compound  space group  method  overall share of the conduction edge's spins on one axis in r2SCAN [%]  valley splitting of the valence edge in r2SCAN [meV]
triclinic Ag16BiAl15Te8Se24  P1, no. 1  r²SCAN with spin-orbit coupling  94  0.000